DFT results

rev-vdW-DF2 run on Te4O9 (space group R-3), Cr substituting for Te (6-fold site), 1 in 8 finished: computed widest gap near the Fermi level = 1.498 eV, computed gap between filled and empty levels = 1.498 eV
EAM (force field) run on CuAg4 (space group C2/c, no. 15) finished: volume = 16.3 Å³ per atom